We ran r2SCAN-D4//ωB97X-D3(BJ) on the splitting of a free InH2(PH3) molecule into neutral InH(PH3) and H fragments (remark: not checked against measurements) and found that its D_0 is 1.70 eV.
When a surface Co atom (bonded to 6 Si, and to O and Mo of the adsorbate; 0.5 Å below the adsorbate-free surface's top heavy atom; one of 2 alike) beside intact adsorbed MoO2Cl2 on bare CoSi2(111), ending in a Si-Co-Si trilayer (coverage 0.91 per nm²) is calculated with r2SCAN on r2SCAN+rVV10 geometries (remark: partly dissociated, with a bond stretched by over 18%), the Bader charge on Co in the ground state is -0.59 e and the q_Bader(Co) with the core hole (hole charge included) is -0.40 e.
We ran r²SCAN on Si solute atom at the Σ9 (114) symmetric tilt grain boundary about the [1-10] axis in body-centred cubic W (one solute atom per 0.85 nm²) (remark: not checked against measurements) and found that its ΔE_seg,FS from substitutional bulk W, solute in as-cleaved position, negative if bound is -2.78 eV.
When an O atom (bonded to 2 Al at 1.70 to 1.77 Å with an angle of 133°; 2.2 Å from the defect's centre; 2.2 Å into the amorphous Al2O3 from the interface) at an O vacancy (charge 0; 0.4 Å into the amorphous Al2O3 from the interface) in a stack of amorphous Al2O3 film on amorphous InGaZnO4 is calculated with PBEsol ΔSCF on HSE06 geometries (remark: atoms' shifts narrowly missed their lab check; one small model of the interface; includes a wider rearrangement of the stack; not converged with the cell's size), the O 1s BE shift vs. the same atom without the defect is -0.74 eV and the contribution of initial-state effects to the oxygen 1s XPS shift compared with the same atom without the defect is -0.41 eV.